crystal & system & functional & remark & reaction energy with each species adsorbed separately [eV] \\
\hline
the reaction H2* → 2 H* on Mo(110) precovered with 7.1 F per nm² & 1.12 nm² cell & r2SCAN+rVV10//rev-vdW-DF2 & not checked against measurements; the layer rearranges into a higher form than its reference, and a lower one may exist & -0.89 \\
O-O bond scission in adsorbed O$_{2}$ to give 2 O* on Ru(0001) precovered by 5.9 O nm⁻² & periodic surface cell of 1.02 square nanometres & r2SCAN+rVV10//rev-vdW-DF2 & not checked against measurements & -3.01 \\